formula & symmetry & theory & result \\
\hline
hexagonal LiBC & P6$_3$/mmc & r2SCAN+rVV10 & lattice thermal conductivity along a at 300 K by the Boltzmann equation in r2SCAN 133.19 W/(m K); lattice thermal conductivity along b at 300 K by the Boltzmann equation in r2SCAN 133.19 W/(m K); lattice thermal conductivity along c at 300 K by the Boltzmann equation in r2SCAN 28.08 W/(m K); free path beyond which half of the heat is carried at 300 K by the Boltzmann equation in r2SCAN 44.1 nm; mean lattice thermal conductivity with one isotope of each element at 300 K by the Boltzmann equation in r2SCAN 111.82 W/(m K); share of the heat-carrying phonons' scattering that is by four-phonon collisions at 300 K by the Boltzmann equation in r2SCAN 10.3 % \\
monoclinic As$_{16}$S$_{17}$ & P2 & r2SCAN+rVV10 & calculated band gap 1.79 eV \\